Calculations on the etch step (*O)2SiF2 + H2O(g) → (*O)SiF2(OH) + *OH (H2O breaking the Si-O back bond; once the site has reacted with 1 HF) on hydroxylated low-cristobalite SiO2(101) with 4.9 non-geminal silanols per nm² (in-plane supercell area: 1.63 nm2) with r2SCAN+rVV10 (remark: this method missed its lab check on barriers; a higher saddle may lie on the way) yield an intrinsic activation energy (relative to the adsorbed reactant) of 1.34 eV, an energy of the TS referenced to the separated reactants of 0.62 eV and a reverse activation barrier, E_a,rev of 0.86 eV.
Calculations on the etch step (*Si)2(*SiF)SiF + HF(g) → (*Si)(*SiF)SiF2 + *SiH (HF breaking the Si-Si back bond; biaxially strained by -2%) on F-terminated Si(100)-(2×1) (one F per dimer atom) (lateral cell size: 1.14 nm²) with HSE06-D3(BJ)//r2SCAN+rVV10 (remark: r2SCAN+rVV10 missed its lab check on barriers) yield an energy barrier from the adsorbed reactants to the transition state of 1.69 eV, a ΔE‡ measured from the separated reactants of 1.38 eV, a reverse activation barrier of 1.87 eV and an effective barrier (largest energy rise from an earlier to a later state along the pathway) of 1.69 eV.